We ran r2SCAN+rVV10 on TlPbBr3 (Cmcm, orthorhombic) and found that its crystallographic density Dx is 6.38 g cm⁻³, its energy above the convex hull of competing phases is 17 meV per atom and its atomization energy per atom is 3.00 eV per atom.

When Zr2H (Pn-3m) is calculated with r²SCAN, the crystallographic density Dx is 6.05 g cm⁻³, the energy above the convex hull of competing phases is 33 meV per atom, the atomization energy per atom is 4.86 eV per atom and the electronic DOS g(EF) is 0.78 per eV per atom.

When Na2TiO3 (P-1, triclinic) is calculated with r²SCAN, the crystallographic density Dx is 3.60 g cm⁻³ and the atomization energy per atom is 5.22 eV per atom. Experimentally, Na2TiO3 (phase not stated) has a density of 3.19 g/cm³.

We ran r²SCAN on BiSbO3 (Pna21, orthorhombic) and found that its crystallographic density Dx is 7.09 g cm⁻³ and its atomization energy per atom is 4.03 eV per atom.

When CsLi5S3 (Pnnm, orthorhombic) is calculated with r²SCAN, the crystallographic density Dx is 2.40 g cm⁻³, the energy above the convex hull of competing phases is 47 meV per atom and the atomization energy per atom is 3.36 eV per atom.

We ran r2SCAN+rVV10 on ZrCl4 (Cmmm, orthorhombic) and found that its crystallographic density Dx is 2.92 g cm⁻³, its energy above the convex hull of competing phases is 67 meV per atom and its atomization energy per atom is 4.34 eV per atom. Measurements on ZrCl4 (P2/c) find a cohesive energy of 4.28 eV per atom (heats of formation). Measurements on ZrCl4 (monoclinic, P2/c) find a density of 2.803 g/cm³ (288 K).

When RbSbF6 (R-3, rhombohedral) is calculated with r2SCAN+rVV10, the crystallographic density Dx is 4.35 g cm⁻³, the energy above the convex hull of competing phases is -271 meV per atom and the atomization energy per atom is 3.95 eV per atom.

We ran PBE on KRhSeS (P3m1) and found that its crystallographic density Dx is 4.74 g cm⁻³, its energy above the convex hull of competing phases is -16 meV per atom and its atomization energy per atom is 3.80 eV per atom.